Calculated properties

initially bare α-quartz SiO2(0001), closed by siloxane bridges, then modified (added HCl: 0.7 per nm²), recoil ejection of Cl from the surface, kick along the outward normal to the Cl atom, which has 1 Cl-Si bond to the surface and is outermost, 1.44 nm² cell at 0 K | r²SCAN (remark: not checked against measurements) | unrelaxed binding energy of Cl (cost of removal as a neutral atom, all atoms fixed) 5.01 eV
initially clean Al(111) surface with Br at a coverage of 4.8 × 10¹⁴ cm⁻², recoil ejection of AlBr2 from the surface, kick along the outward surface normal applied to AlBr$_2$ as a unit, 1 Al-Al and 1 Al-Br surface bonds, Al 0.98 Å beneath the topmost atom, 0.83 nm² supercell, T = 0 K | r²SCAN (remark: this method missed its lab check on differences between elements' cohesive energies) | E$_{removal}$ (neutral AlBr$_2$ to infinite separation, unrelaxed) 2.51 eV